{"formula": "U₃CeK₃Se₈", "sg": "R3̄m, No. 166", "xc": "r2SCAN+rVV10", "shortest U–Se distance [Å]": 2.91, "shortest Ce–Se distance [Å]": 2.97, "shortest K–Se distance [Å]": 3.30}
{"formula": "(C6H8N2)(C6Br2F4)", "sg": "P-1", "xc": "r2SCAN+rVV10", "shortest C–H distance [Å]": 1.08, "shortest C–F distance [Å]": 1.33, "shortest C–N distance [Å]": 1.33, "nearest-neighbour spacing d(C–C) [Å]": 1.39, "shortest C–Br distance [Å]": 1.88}